First-principles data

Q: What does HSE06 give for the (0 1 0) surface plane of In$_5$N$_2$As$_2$Sb (Cm, No. 8) (6.0 Å film)?
A: The theoretical smallest direct gap is 1.287 eV.

Task: estimate the PBEsol result for a neutral Pd-site vacancy (next to 2 Mg, 8 Pd and 2 W) in MgWPd$_6$ (P4/mmm, No. 123) (32-atom cell, from the pure elements).
Answer: defect formation energy 2.21 eV

Q: What does PBEsol give for the (1 0 0) surface plane of LiEuO$_2$ (Pnma, No. 62) (11.3 Å film)?
A: The work function is 4.30 eV.

Task: estimate the optPBE-vdW result for an Al atom occupying a Zn lattice site (14-fold site) in PdNiZn$_5$ (P4/mmm, No. 123) (1 in 20).
Answer: density of states within about 0.4 eV of the Fermi level 0.363 states/eV per atom

Q: What does SOGGA give for HfAgAu$_3$ (Amm2, No. 38)?
A: The energy of formation is -0.30 eV/atom.

Task: estimate the HSE06 result for Mg substituting for In (6-fold site) in Pt2In3 (P-3m1) (1 in 18).
Answer: density of states within about 0.4 eV of the Fermi level 0.203 states/eV per atom

Q: What does M05 give for an Au atom occupying a Hg lattice site in CdHgS$_2$ (R$\bar{3}$m, No. 166) (1 in 7)?
A: The theoretical gap between filled and empty levels is 0.000 eV.

Task: estimate the r²SCAN result for a neutral Nb-site vacancy in Zr$_4$Nb$_2$C$_3$N$_3$ (C2/m, No. 12) (36-atom cell, from the pure elements).
Answer: defect formation energy 3.84 eV

Task: estimate the PBEsol result for Zr3SnTe8 (P63mc).
Answer: lattice constant a 7.970 Å and lattice constant c 13.53 Å

Task: estimate the LDA result for a (001)-oriented film of KNaZnSe$_2$ (about 8 Å thick (on the ordered crystal's own axes), with Te for the outermost Se).
Answer: theoretical band gap 1.76 eV

Task: estimate the BEEF-vdW result for Ru$_2$Ni$_2$Cu (I4/mmm, No. 139).
Answer: density of states within about 0.2 eV of the Fermi level 0.911 states/eV per atom

Q: What does LDA give for a neutral Zn vacancy (site 3 of 4) in Mg3Zn4S2Se5 (R3m) (42-atom cell, from the pure elements) (remark: doubtful: it includes the strain energy of another functional's geometry)?
A: The defect formation energy is 3.80 eV.

Task: estimate the r²SCAN result for a neutral As vacancy (next to 6 Cu and 1 Mg) in MgCuAs (P3m1) (54-atom cell, from the pure elements).
Answer: defect formation energy 2.16 eV

Task: estimate the TASK result for the (1 0 0) surface plane of ThTlTe$_2$Br (P2$_1$/m, No. 11) (9.1 Å film).
Answer: electron affinity 3.67 eV

Q: What does PBEsol give for a neutral H-site vacancy in K$_2$LiAlH$_6$ (Fm$\bar{3}$m, No. 225) (40-atom cell, from the pure elements)?
A: The defect formation energy is 1.42 eV.

Task: estimate the r²SCAN result for a neutral Si vacancy (site 1 of 13) in Sn3Si13 (R3m) (48-atom cell).
Answer: theoretical gap between filled and empty levels 0.000 eV

Task: estimate the r²SCAN result for a Ti atom occupying a Nb lattice site in Ta$_3$NbW$_4$ (Pmmm, No. 47) (1 in 4).
Answer: density of states within about 0.4 eV of the Fermi level 0.784 states/eV per atom

Q: What does HISS give for the (110) surface of Ti3Au5 (P4/mmm) (7.2 Å film)?
A: The net moment is 0.63 μB/atom.

Task: estimate the r²SCAN result for a neutral O interstitial in lead borophosphate (P3$_1$21, No. 152) (24-atom cell).
Answer: theoretical widest gap near the Fermi level 4.651 eV and theoretical gap between filled and empty levels 4.651 eV

Task: estimate the SOGGA result for Au$_2$Ag$_3$Cu$_2$ (Cmmm, No. 65) (remark: doubtful: it includes the strain energy of another functional's geometry).
Answer: energy of formation 0.00 eV/atom

Q: What does r²SCAN give for Mn substituting for Pd (11-fold site) in Pd2Si (P31m) (1 in 18)?
A: The substitution energy is 0.54 eV.

Task: estimate the HSE12 result for a Hg atom occupying a Li lattice site in Li$_2$CrO$_2$F (P$\bar{3}$m1, No. 164) (1 in 8) (remark: not the ground state; doubtful).
Answer: theoretical widest gap near the Fermi level 2.001 eV

Task: estimate the HSE12 result for a neutral Bi interstitial in CaLa$_2$CoBi (P4/mmm, No. 123) (30-atom cell).
Answer: density of states within about 0.4 eV of the Fermi level 0.455 states/eV per atom

Q: What does PBEsol give for Sb substituting for Ge (site 2 of 7) in Y4Ge7 (P21) (1 in 28) (remark: doubtful: the cells may differ in a second way, such as a distortion that only some of them made, so their differences needn't come from the stated change)?
A: The substitution energy is 0.38 eV.